crystal, space group, functional, result
cubic Ca₂ReAgH₆, Fm3̄m, r²SCAN, density 5.98 g/cm^3; E_hull (compound itself excluded from the hull) 78 meV/atom; E_coh per atom 3.20 eV/atom
CsIn2SbAs, R-3m, r2SCAN+rVV10, volume 35.0 Å³/atom